Calculated properties

linear response in LDA gives Co2BeSi in Fm-3m a Stoner factor (maximum value) of 0.64.